{"compound": "ordered ZnGe0.125Si0.875Sb2(1 1 2) surface", "space_group": "I-4", "method": "r2SCAN", "surface energy γ [J/m2]": 0.68}
{"compound": "lutetium tantalate", "space_group": "P2/c", "system": "lutetium on the tantalum site", "method": "the study of a defect (r2SCAN, against HSE06's band edges, with one trapped carrier's self-interaction removed)", "defect formation enthalpy at mid-gap EF under the growth conditions most favourable to the defect [eV]": 0.54}
{"compound": "Sr3Ga2O6", "space_group": "R3c", "method": "HSE06", "calculated VBM–CBM gap [eV]": 4.68}
{"compound": "Pt2CdH2(1 0 1) surface", "space_group": "I4/mmm", "method": "RPBE", "ΔE_H (RPBE) [eV]": -0.02}
{"compound": "indium tantalate", "space_group": "Pbcn", "system": "neutral oxygen vacancy defect", "method": "r2SCAN", "change in net spin moment caused by a single vacancy [μB]": 0.00}
{"compound": "Sr2CoGe2O7", "space_group": "P-421m", "method": "r2SCAN+U", "surface oxygen vacancy formation energy [eV]": 3.07}
{"compound": "Ti4AgC3", "space_group": "P63/mmc", "system": "dilute limit of Bi doping", "method": "r2SCAN", "enthalpy of solution of Bi [eV]": -1.08, "heat of solution of bismuth at its solubility limit [eV]": -0.80, "change in supercell volume due to one Bi atom [Å^3]": 5.1}
{"compound": "strontium peroxide", "space_group": "Pnma", "method": "HSE06", "calculated minimum vertical gap between the valence and conduction bands [eV]": 4.60}
{"compound": "NaCl-type thorium monophosphide(1 0 0) surface", "method": "PBEsol", "surface energy γ [J/m2]": 1.01}
{"compound": "TiTa6W5", "space_group": "P2/m", "method": "r2SCAN", "incompressibility [GPa]": 231}
{"compound": "fluorite-type cobalt disilicide", "system": "germanium in an interstitial position", "method": "r2SCAN", "change in total magnetization of the cell upon insertion of one Ge atom [μB]": 0.00}
{"compound": "DyCu4Al8", "space_group": "I4/mmm", "method": "revTPSS", "atomic volume [Å3/atom]": 14.9}